DFT (r2SCAN) predicts that a neutral V_{Se} center (site 1 of 3) in a sheet of Nb2PdS3Se3 (27-atom cell) (remark: doubtful) has an electron work function of 5.36 eV.

DFT (PBEsol) gives the (100) surface of ordered Zr0.5Ti0.5Si [Pmn2_1, no. 31] (5.6 Å film) an electron work function of 3.94 eV.